Relaxed structures from a DFT study of interstitial Be at the Sb core of the 30° Shockley partial in GaSb (F-43m)

They can include metastable forms and reference structures, such as a clean host or a free molecule. Learned potentials proposed many of the starting structures, and made any amorphous part.

The defect in the dipole's cell (BeGa288Sb288), relaxed in r2SCAN:
577
Lattice="23.1983 -21.2788 1.0439 21.9976 21.2788 -0.9209 0 0 17.3492" pbc="T T T"
Sb 13.523 10.172 -0.392
Ga 16.047 11.045 -0.254
Ga 31.083 11.085 -0.317
Sb 18.62 6.634 -0.207
Sb 26.143 6.622 -0.172
Ga 21.128 7.509 -0.171
Ga 28.636 7.507 -0.228
Sb 21.098 10.165 -0.182
Sb 28.604 10.16 -0.233
Ga 23.604 11.048 -0.176
Sb 16.07 13.71 -0.221
Ga 26.109 14.598 -0.169
Sb 23.607 13.706 -0.134
Ga 18.59 14.587 -0.147
Sb 18.65 17.246 -0.052
Sb 26.151 17.254 -0.088
Ga 21.168 18.144 -0.026
Ga 14.039 -3.141 0.237
Ga 29.07 -3.107 0.259
Sb 31.699 -7.512 0.434
Sb 11.621 -4.194 0.424
Sb 34.23 -3.883 0.431
Ga 11.614 -6.804 0.455
Ga 34.216 -6.57 0.533
Sb 9.082 -7.56 0.644
Ga 6.636 -3.075 0.784
Ga 36.774 -3.041 0.93
Sb 6.771 -0.427 1.079
Ga 4.309 0.452 1.09
Sb 44.561 -0.469 1.216
Ga 42.094 0.445 1.272
Sb 4.591 3.103 1.335
Sb 36.934 -0.396 1.413
Ga 7.158 3.943 1.467
Sb 7.206 6.612 1.521
Ga 37.322 4.059 1.623
Sb 37.361 6.698 1.655
Ga 9.738 7.481 1.699
Ga 12.263 11.088 1.75
Sb 10.381 -0.603 1.801
Sb 12.39 3.039 1.823
Sb 34.837 3.218 1.826
Ga 32.37 7.563 1.791
Sb 32.354 10.199 1.811
Ga 14.886 3.973 1.929
Sb 14.827 6.632 1.853
Sb 29.896 6.632 1.93
Ga 17.341 7.512 1.946
Sb 17.318 10.17 1.928
Ga 27.355 11.05 1.942
Sb 19.961 3.088 2.049
Ga 29.955 3.976 2.001
Sb 22.39 6.622 2.005
Ga 24.889 7.505 1.997
Sb 24.856 10.16 1.988
Ga 19.831 11.045 1.983
Sb 19.839 13.704 2.024
Sb 27.349 13.703 1.982
Ga 22.348 14.587 2.042
Sb 32.521 -0.443 2.126
Ga 12.767 0.416 2.139
Sb 27.472 3.082 2.059
Ga 22.459 3.967 2.064
Sb 22.391 17.244 2.136
Ga 24.899 18.132 2.097
Sb 17.664 -0.457 2.209
Sb 25.136 -0.464 2.201
Ga 20.137 0.437 2.197
Ga 27.627 0.426 2.161
Ga 17.767 -3.111 2.347
Sb 20.268 -18.17 2.394
Ga 22.777 -17.277 2.37
Sb 22.849 -14.62 2.446
Sb 20.336 -7.527 2.438
Ga 22.84 -6.653 2.431
Sb 15.287 -4.016 2.412
Sb 22.776 -3.996 2.351
Ga 25.28 -3.118 2.364
Ga 17.858 -13.71 2.493
Ga 25.367 -13.747 2.467
Sb 17.862 -11.06 2.508
Sb 25.386 -11.086 2.485
Ga 20.362 -10.182 2.467
Sb 27.891 -7.557 2.504
Ga 15.332 -6.666 2.489
Sb 30.356 -3.992 2.472
Ga 10.335 -3.177 2.507
Ga 32.864 -3.061 2.526
Ga 12.867 -10.24 2.623
Ga 27.909 -10.225 2.555
Sb 12.86 -7.608 2.619
Ga 30.401 -6.654 2.577
Be 8.426 0.526 2.59
Sb 32.952 -11.114 2.688
Sb 35.479 -7.511 2.737
Ga 34.808 0.705 2.662
Ga 7.839 -6.651 2.834
Sb 7.84 -4.001 2.921
Ga 38.01 -6.663 2.98
Sb 38.062 -4 3.074
Ga 40.607 -3.135 3.17
Sb 3.037 -0.485 3.214
Ga 0.569 0.443 3.308
Sb 40.867 -0.481 3.417
Ga 38.405 0.392 3.52
Sb 8.504 2.871 3.539
Sb 38.541 3.083 3.737
Ga 36.119 7.572 3.844
Ga 11.004 3.855 3.917
Sb 11.013 6.549 3.889
Sb 13.524 10.17 3.944
Ga 33.634 4.173 3.986
Sb 33.599 6.78 3.975
Ga 13.524 7.491 3.996
Ga 31.103 11.054 4.003
Sb 16.174 3.089 4.138
Sb 18.612 6.624 4.129
Ga 28.643 7.515 4.104
Sb 28.607 10.165 4.099
Ga 16.044 11.053 4.085
Sb 16.06 13.72 4.12
Sb 23.722 3.08 4.246
Sb 31.217 3.089 4.154
Ga 18.68 3.969 4.197
Ga 26.212 3.964 4.222
Sb 26.15 6.62 4.163
Ga 21.118 7.496 4.165
Sb 21.085 10.15 4.153
Ga 23.588 11.025 4.159
Sb 23.58 13.675 4.201
Ga 26.077 14.549 4.166
Ga 18.583 14.589 4.197
Ga 16.378 0.443 4.338
Ga 31.281 0.406 4.304
Sb 18.635 17.248 4.301
Sb 26.083 17.19 4.25
Ga 21.153 18.146 4.323
Sb 13.916 -0.482 4.368
Sb 21.39 -0.455 4.379
Sb 28.813 -0.463 4.383
Ga 23.878 0.426 4.362
Sb 24.018 -18.176 4.534
Sb 19.019 -3.991 4.529
Ga 21.512 -3.109 4.508
Ga 19.025 -17.276 4.577
Ga 26.556 -17.296 4.56
Sb 19.093 -14.618 4.646
Sb 26.626 -14.637 4.642
Ga 21.594 -13.731 4.615
Sb 21.61 -11.072 4.636
Ga 24.12 -10.199 4.643
Sb 24.1 -7.54 4.612
Ga 26.612 -6.666 4.648
Ga 19.08 -6.645 4.606
Sb 26.551 -4.008 4.558
Ga 14.018 -3.134 4.567
Ga 29.057 -3.11 4.603
Ga 8.473 -0.273 4.611
Sb 29.184 -11.129 4.738
Ga 16.611 -10.177 4.685
Sb 16.584 -7.528 4.661
Sb 11.546 -4.045 4.703
Ga 29.175 -13.816 4.756
Sb 14.121 -11.072 4.784
Ga 31.694 -10.203 4.833
Sb 31.703 -7.522 4.769
Ga 11.58 -6.691 4.76
Sb 34.246 -3.891 4.764
Ga 34.221 -6.579 4.867
Sb 9.092 -7.583 4.955
Ga 6.549 -3.157 5.143
Ga 36.813 -3.089 5.248
Ga 34.892 0.698 5.176
Ga 4.214 0.412 5.422
Sb 44.493 -0.465 5.576
Ga 42.016 0.442 5.646
Sb 37.17 -0.47 5.702
Sb 4.621 3.04 5.671
Ga 7.258 3.707 5.78
Ga 37.348 4.06 5.918
Sb 7.249 6.456 5.869
Sb 37.372 6.697 5.987
Ga 9.739 7.457 6.026
Sb 6.44 -0.718 6.141
Sb 34.878 3.196 6.076
Ga 12.26 11.081 6.086
Sb 12.355 3.043 6.168
Sb 14.821 6.626 6.192
Ga 32.364 7.582 6.178
Sb 32.348 10.219 6.175
Ga 14.864 3.962 6.269
Ga 29.948 3.984 6.3
Sb 22.384 6.617 6.342
Sb 29.891 6.641 6.27
Ga 17.336 7.505 6.282
Ga 24.885 7.494 6.331
Sb 24.847 10.147 6.323
Sb 17.317 10.165 6.262
Ga 19.831 11.038 6.319
Ga 27.345 11.026 6.282
Sb 27.335 13.672 6.317
Sb 32.745 -0.387 6.408
Sb 19.954 3.087 6.388
Sb 27.466 3.084 6.399
Ga 22.455 3.962 6.404
Sb 19.84 13.696 6.36
Ga 22.346 14.582 6.379
Ga 24.887 18.161 6.434
Sb 17.621 -0.449 6.535
Ga 12.635 0.407 6.495
Ga 20.109 0.435 6.525
Ga 27.582 0.428 6.54
Sb 22.392 17.239 6.473
Sb 10.232 -0.65 6.556
Sb 25.104 -0.466 6.562
Sb 20.252 -18.173 6.734
Ga 22.764 -17.275 6.703
Sb 15.265 -3.998 6.749
Sb 22.772 -3.997 6.693
Ga 17.749 -3.102 6.682
Ga 25.275 -3.12 6.704
Sb 22.842 -14.617 6.777
Ga 17.865 -13.706 6.825
Ga 25.36 -13.742 6.797
Sb 17.863 -11.057 6.847
Sb 25.387 -11.08 6.815
Ga 20.363 -10.18 6.807
Sb 20.334 -7.527 6.78
Sb 27.9 -7.541 6.829
Ga 15.318 -6.65 6.828
Ga 22.837 -6.653 6.771
Sb 30.381 -3.97 6.802
Ga 32.894 -3.024 6.848
Ga 27.909 -10.207 6.871
Sb 12.827 -7.545 6.933
Ga 30.416 -6.639 6.907
Ga 10.296 -3.255 6.92
Sb 32.95 -11.133 7.022
Ga 12.852 -10.19 6.952
Sb 35.473 -7.516 7.078
Ga 7.841 -6.757 7.16
Sb 7.824 -4.136 7.228
Ga 38.001 -6.66 7.331
Sb 38.041 -3.995 7.441
Ga 40.582 -3.121 7.522
Sb 2.931 -0.449 7.562
Ga 0.499 0.464 7.652
Sb 40.754 -0.457 7.811
Ga 38.269 0.479 7.953
Sb 8.575 2.99 8.111
Sb 38.512 3.138 8.088
Sb 11.043 6.614 8.234
Ga 36.117 7.569 8.173
Ga 11.066 3.946 8.294
Ga 33.649 4.009 8.298
Sb 33.634 6.666 8.301
Ga 13.55 7.524 8.337
Sb 13.538 10.193 8.283
Ga 28.636 7.506 8.448
Sb 28.604 10.16 8.441
Ga 16.058 11.058 8.421
Ga 31.091 11.069 8.359
Ga 31.409 0.472 8.55
Sb 16.165 3.091 8.479
Sb 31.183 3.117 8.48
Ga 18.672 3.972 8.535
Sb 18.611 6.629 8.469
Sb 26.141 6.621 8.504
Ga 21.121 7.502 8.504
Sb 21.092 10.16 8.493
Ga 23.598 11.039 8.496
Sb 16.074 13.718 8.455
Sb 23.599 13.697 8.537
Ga 18.593 14.59 8.531
Ga 26.099 14.589 8.494
Ga 9.041 0.378 8.64
Sb 23.719 3.078 8.585
Ga 26.212 3.966 8.562
Sb 18.648 17.247 8.627
Sb 26.129 17.245 8.572
Sb 13.864 -0.459 8.725
Sb 21.349 -0.457 8.719
Sb 28.918 -0.455 8.679
Ga 16.346 0.44 8.684
Ga 23.838 0.424 8.71
Ga 21.164 18.143 8.657
Ga 21.499 -3.111 8.845
Sb 24.01 -18.165 8.861
Ga 19.021 -17.272 8.92
Ga 26.558 -17.297 8.868
Sb 24.108 -7.537 8.945
Ga 19.067 -6.644 8.942
Sb 19.002 -3.989 8.864
Sb 26.563 -4.001 8.89
Ga 14.004 -3.11 8.91
Ga 29.072 -3.107 8.932
Sb 19.089 -14.614 8.985
Sb 26.622 -14.636 8.959
Ga 29.167 -13.8 9.02
Ga 21.594 -13.732 8.953
Sb 21.615 -11.074 8.971
Sb 29.181 -11.117 9.04
Ga 16.601 -10.181 9.021
Ga 24.125 -10.197 8.977
Sb 16.57 -7.529 8.996
Ga 26.621 -6.662 8.978
Sb 14.103 -11.061 9.11
Sb 31.7 -7.521 9.105
Ga 11.579 -6.698 9.126
Sb 11.549 -4.06 9.088
Sb 34.23 -3.888 9.105
Ga 31.696 -10.203 9.161
Ga 34.215 -6.576 9.207
Sb 9.087 -7.579 9.316
Ga 6.634 -3.162 9.427
Ga 36.773 -3.044 9.607
Sb 6.738 -0.499 9.62
Ga 4.274 0.471 9.689
Sb 44.514 -0.471 9.927
Ga 42.06 0.446 9.966
Sb 4.62 3.113 9.999
Sb 36.935 -0.399 10.094
Ga 7.185 3.99 10.139
Sb 7.21 6.647 10.19
Ga 37.322 4.056 10.297
Sb 37.362 6.695 10.327
Ga 9.749 7.497 10.368
Ga 12.268 11.094 10.426
Sb 12.391 3.085 10.522
Sb 34.837 3.216 10.502
Sb 14.833 6.646 10.536
Ga 32.373 7.565 10.47
Sb 32.353 10.203 10.496
Ga 14.894 3.988 10.625
Sb 29.898 6.635 10.606
Ga 17.346 7.519 10.626
Sb 17.324 10.178 10.604
Ga 27.349 11.044 10.617
Sb 19.95 3.087 10.725
Sb 27.473 3.082 10.733
Ga 22.452 3.963 10.741
Ga 29.958 3.978 10.675
Sb 22.384 6.619 10.681
Ga 24.885 7.501 10.673
Sb 24.852 10.157 10.662
Ga 19.837 11.052 10.659
Sb 19.849 13.711 10.7
Sb 27.339 13.698 10.651
Ga 22.359 14.595 10.717
Sb 32.524 -0.444 10.799
Ga 27.631 0.427 10.831
Sb 22.412 17.255 10.811
Ga 24.922 18.156 10.773
Sb 10.201 -0.462 10.946
Sb 25.141 -0.465 10.867
Sb 17.588 -0.449 10.886
Ga 20.082 0.433 10.871
Ga 12.652 0.464 10.901
Ga 22.772 -17.269 11.039
Sb 22.777 -3.997 11.022
Ga 17.741 -3.102 11.024
Ga 25.281 -3.12 11.035
Sb 20.264 -18.17 11.067
Sb 22.847 -14.615 11.116
Ga 25.366 -13.745 11.128
Sb 25.386 -11.084 11.149
Ga 20.363 -10.183 11.139
Sb 20.337 -7.528 11.108
Ga 22.841 -6.653 11.102
Sb 15.254 -3.994 11.087
Sb 30.358 -3.993 11.144
Ga 17.859 -13.71 11.166
Sb 17.862 -11.06 11.18
Ga 27.908 -10.22 11.195
Sb 27.892 -7.554 11.161
Ga 30.403 -6.655 11.246
Ga 15.313 -6.647 11.166
Ga 10.273 -3.106 11.221
Ga 32.866 -3.061 11.2
Ga 12.851 -10.189 11.296
Sb 12.823 -7.541 11.293
Ga 34.809 0.703 11.34
Sb 32.957 -11.103 11.363
Sb 35.482 -7.506 11.413
Ga 7.836 -6.699 11.502
Sb 7.833 -4.057 11.573
Ga 38.012 -6.66 11.658
Sb 38.063 -3.999 11.752
Ga 40.608 -3.135 11.85
Sb 3.087 -0.452 11.886
Ga 7.93 0.453 11.944
Ga 0.601 0.447 11.971
Sb 40.858 -0.481 12.115
Ga 38.4 0.391 12.208
Sb 8.408 3.067 12.328
Sb 38.542 3.082 12.411
Ga 36.118 7.575 12.509
Ga 10.995 3.878 12.615
Sb 11.004 6.571 12.576
Sb 13.526 10.177 12.624
Ga 33.635 4.173 12.662
Sb 33.6 6.78 12.653
Ga 13.524 7.497 12.677
Ga 31.103 11.062 12.688
Sb 16.176 3.089 12.824
Sb 31.218 3.088 12.828
Sb 18.614 6.628 12.809
Sb 26.151 6.622 12.838
Ga 21.123 7.504 12.843
Ga 28.644 7.519 12.779
Sb 21.096 10.162 12.829
Sb 28.607 10.171 12.775
Ga 23.601 11.044 12.835
Ga 16.048 11.056 12.761
Sb 16.066 13.724 12.797
Ga 26.107 14.588 12.841
Sb 23.724 3.079 12.918
Ga 18.683 3.971 12.879
Ga 26.214 3.965 12.896
Sb 23.605 13.701 12.875
Ga 18.59 14.592 12.873
Sb 26.142 17.245 12.925
Sb 21.393 -0.458 13.028
Ga 16.325 0.439 13.049
Ga 23.882 0.424 13.023
Ga 31.282 0.405 12.976
Sb 18.647 17.252 12.976
Ga 21.168 18.15 12.995
Sb 13.836 -0.472 13.115
Sb 28.814 -0.465 13.054
Sb 24.018 -18.167 13.197
Ga 26.55 -17.281 13.214
Sb 19.016 -3.993 13.191
Sb 26.554 -4.012 13.228
Ga 21.511 -3.112 13.176
Ga 19.026 -17.275 13.251
Sb 19.095 -14.618 13.319
Sb 26.619 -14.62 13.304
Ga 21.597 -13.731 13.289
Sb 21.613 -11.073 13.307
Ga 24.124 -10.199 13.312
Sb 16.584 -7.529 13.324
Sb 24.103 -7.541 13.281
Ga 26.615 -6.671 13.314
Ga 19.08 -6.647 13.274
Ga 14.002 -3.123 13.259
Ga 29.059 -3.111 13.275
Ga 29.144 -13.735 13.388
Sb 14.119 -11.067 13.438
Sb 29.172 -11.071 13.392
Ga 16.612 -10.177 13.354
Sb 31.705 -7.51 13.443
Sb 11.508 -3.97 13.418
Sb 34.247 -3.886 13.44
Ga 31.698 -10.188 13.505
Ga 11.555 -6.633 13.461
Ga 34.224 -6.572 13.542
Sb 9.084 -7.57 13.647
Ga 6.648 -3.159 13.798
Ga 36.813 -3.086 13.924
Ga 34.887 0.699 13.855
Sb 6.776 -0.507 14.069
Ga 4.327 0.449 14.09
Sb 44.537 -0.461 14.252
Ga 42.051 0.443 14.325
Sb 4.599 3.106 14.344
Sb 37.163 -0.469 14.385
Ga 7.144 3.997 14.465
Sb 7.198 6.653 14.529
Ga 37.349 4.061 14.588
Sb 37.374 6.698 14.653
Ga 9.738 7.494 14.709
Sb 34.879 3.196 14.752
Ga 12.264 11.094 14.764
Sb 12.341 3.031 14.851
Sb 14.814 6.619 14.872
Sb 29.89 6.64 14.944
Ga 32.362 7.583 14.854
Sb 17.318 10.165 14.938
Sb 32.347 10.22 14.855
Ga 14.862 3.953 14.953
Ga 29.948 3.983 14.974
Sb 22.391 6.622 15.016
Ga 17.333 7.504 14.96
Ga 24.89 7.502 15.006
Sb 24.853 10.156 14.999
Ga 19.834 11.042 14.995
Ga 27.35 11.037 14.957
Sb 19.85 13.701 15.035
Sb 27.338 13.687 14.997
Sb 32.74 -0.386 15.084
Sb 19.968 3.087 15.062
Sb 27.466 3.082 15.072
Ga 22.465 3.966 15.078
Ga 22.36 14.589 15.054
Sb 22.412 17.247 15.144
Ga 24.918 18.153 15.117
Sb 17.673 -0.458 15.181
Sb 25.108 -0.471 15.227
Ga 20.148 0.436 15.18
Ga 27.583 0.426 15.21
Ga 12.601 0.412 15.306
Sb 20.259 -18.17 15.406
Ga 22.772 -17.275 15.378
Sb 20.338 -7.53 15.448
Ga 22.841 -6.657 15.442
Sb 15.279 -4.013 15.415
Sb 22.775 -4.001 15.361
Ga 17.761 -3.111 15.351
Ga 25.278 -3.126 15.376
Sb 22.845 -14.617 15.453
Ga 17.868 -13.707 15.498
Ga 25.36 -13.735 15.471
Sb 17.867 -11.059 15.516
Sb 25.386 -11.074 15.49
Ga 20.367 -10.183 15.479
Sb 27.898 -7.531 15.506
Ga 15.326 -6.664 15.497
Sb 30.38 -3.967 15.478
Ga 32.893 -3.021 15.524
Ga 12.856 -10.209 15.611
Ga 27.903 -10.193 15.55
Sb 12.838 -7.569 15.585
Ga 30.415 -6.634 15.583
Sb 32.954 -11.104 15.701
Ga 10.324 -3.259 15.699
Sb 35.477 -7.505 15.754
Ga 7.83 -6.71 15.841
Sb 7.832 -4.074 15.945
Ga 38.005 -6.656 16.006
Sb 38.046 -3.991 16.115
Ga 40.587 -3.118 16.192
Sb 10.334 -0.672 16.237
Sb 3.079 -0.461 16.239
Ga 7.94 0.449 16.248
Ga 0.615 0.45 16.298
Sb 40.767 -0.455 16.48
Ga 38.277 0.485 16.626
Sb 8.41 3.064 16.63
Sb 38.515 3.144 16.761
Ga 36.121 7.559 16.841
Sb 11.001 6.565 16.911
Ga 10.999 3.874 16.954
Ga 33.647 4.007 16.972
Sb 33.634 6.663 16.973
Ga 13.519 7.494 17.012
Sb 16.189 3.086 17.149
Ga 31.403 0.471 17.226
Sb 31.181 3.115 17.155
Ga 18.689 3.979 17.207
Ga 26.215 3.968 17.235
Ga 16.483 0.446 17.345
Sb 23.726 3.077 17.259
Sb 14.044 -0.482 17.381
Sb 21.373 -0.46 17.384
Sb 28.911 -0.456 17.356
Ga 23.855 0.422 17.379
Sb 24.016 -18.167 17.538
Sb 19.016 -3.997 17.532
Ga 21.509 -3.114 17.515
Ga 19.027 -17.271 17.594
Ga 26.543 -17.277 17.559
Sb 26.617 -14.619 17.642
Ga 21.598 -13.733 17.63
Sb 21.616 -11.074 17.649
Sb 24.107 -7.538 17.623
Ga 19.075 -6.65 17.612
Sb 26.561 -4.004 17.57
Sb 19.092 -14.613 17.661
Ga 29.144 -13.746 17.738
Sb 29.171 -11.079 17.736
Ga 16.607 -10.191 17.692
Ga 24.126 -10.198 17.657
Sb 16.581 -7.541 17.663
Ga 26.621 -6.666 17.663
Sb 14.11 -11.076 17.772
Ga 31.695 -10.191 17.844
